Q: What does r²SCAN on r²SCAN+rVV10 geometries give for a C atom (bonded to 3 H and O) of intact adsorbed MeOH on amorphous Si3N4 terminated with 4.3 F and 4.3 NH per nm² (surface coverage 0.86 nm⁻²) (remark: one small patch, and a learned potential made the glass; the surface is metastable, as it has a lower form)?
A: The ground-state QTAIM charge of C is 0.47 e, the Bader charge on C in the core-hole state, including the charge of the hole is -0.61 e and the number of electrons gained by the adsorbate on core-hole formation from Bader analysis, which overestimates the charge transfer is 0.15.

Q: What does HSE06 hybrid DFT give for La substituting for Hf at the (011) twin boundary in monoclinic HfO2 (charge state -1, one solute atom per 1.13 nm²) (remark: not checked against measurements; no finite-size charge correction; the two grains differ in potential)?
A: The lowest segregation energy, referenced to a substitutional site in bulk HfO2 (negative values favour segregation) is -1.42 eV.

Q: What does r2SCAN meta-GGA give for an In atom (bonded to 6 O; 3.18 Å from the defect) at two interstitial H from a split H2 (charge 0; as one H on metal and a hydroxyl; the metals nearest to either H are In at 1.8 Å, Zn at 2.3 Å, In at 2.6 Å, In at 2.8 Å and In at 3.2 Å) in amorphous indium zinc oxide with an atomic In:Zn ratio of 5:1 (remark: not checked against measurements; a learned potential made the glass; with the core hole its sign may differ)?
A: The In 1s binding energy shift in the initial-state approximation, relative to the In mean in the pristine film is -0.47 eV and the initial-state chemical shift of the In 1s XPS binding energy from the same atom's defect-free value is -0.07 eV.

Q: What does transition-state theory on HSE06-D3(BJ)//r²SCAN+rVV10 give for the etch step *PH + HF(g) → F (on 1 Ga) + *PH-H (HF splitting its H-F bond; once the site has reacted with 1 HF) on bare GaP(110) (1.25 nm² cell) (remark: not checked against measurements; a higher saddle may lie on the way)?
A: The base-10 logarithm of the forward rate per unoccupied site in s⁻¹, from the gas at 1 Torr, 250 °C is -0.8, the base-10 logarithm of the forward rate per unoccupied site in s⁻¹, from the gas at 1 Torr, 600 °C is 0.7, the log10 of the rate constant (s⁻¹) from the adsorbed state at 25 °C is -9.3, the log10 of the rate constant (s⁻¹) from the adsorbed state at 250 °C is 0.3 and the log10 of the rate constant (s⁻¹) from the adsorbed state at 600 °C is 5.5.

Q: What does rev-vdW-DF2 give for the band of the O-H stretch of hydrogen-bonded OH bonded to Si (one mode per cell) at the reacting site before the step O-HfCl3* + MeOH → O-HfCl2(OMe)* + HCl (earlier: HfCl4 binds at O-H and loses Cl as HCl) on hydroxylated α-cristobalite SiO2(101) (single silanols, 4.9 OH/nm²) (simulation cell of 1.6 nm²) (remark: not checked against measurements)?
A: The surface-normal component of the infrared intensity per cell is 120 km/mol.

Q: What does harmonic transition-state theory on r²SCAN+rVV10//rev-vdW-DF2 give for the reaction Ru(acac)2(CO)2* → Ru(acac)2(CO)* + CO* on Ru(10-15) precovered with 5.9 Al per nm² (1.69 nm² cell, acac: acetylacetonate) (remark: the same calculation in rev-vdW-DF2 missed its lab check on clean surfaces' barriers; may be too fast, as any rise to the separated fragments isn't counted)?
A: The log10 of the rate constant of the forward reaction in s⁻¹ at 200 °C is 1.4, the log10 of the rate constant of the forward reaction in s⁻¹ at 300 °C is 3.5, the log10 of the rate constant of the forward reaction in s⁻¹ at 400 °C is 4.9 and the common logarithm of the reaction probability per molecule striking the surface from the gas at 300 °C is 0.0.

Q: What does HSE06 hybrid DFT give for the Co_B defect in zinc-blende boron nitride (charge +1, spin 1/2, about Cs symmetry, nucleus: B with 4 N at 1.55 to 1.56 Å, 2.65 Å from the atom with the most spin, mean of 2 alike) (remark: in a test radical the isotropic part was over 25% off the all-electron value)?
A: The isotropic component of the boron-11 hyperfine interaction is 6.61 MHz and the dipolar hyperfine coupling T of ¹¹B (A∥ = a_iso + 2T) is 1.36 MHz.

Task: estimate the r²SCAN with half a core hole result for an O atom (neighbours Ga at 1.85 Å (which has 4 O), Ga at 1.89 Å (4 O), In at 2.13 Å (5 O); 2.38 Å from the defect) at an O vacancy (charge +2; the missing O was bonded to 1 In and 2 Ga; nearest metals Ga at 1.9 Å, In at 2.2 Å, Ga at 2.3 Å, Ga at 3.2 Å and Ga at 3.3 Å) in amorphous indium gallium oxide with an atomic In:Ga ratio of 1:5 (remark: such values missed their lab check; a learned potential made the glass).
Answer: O K-edge XAS onset shift vs. the same atom in the defect-free structure -0.02 eV and centre-of-gravity shift of the O K-edge absorption spectrum with respect to the same atom in the defect-free cell -0.44 eV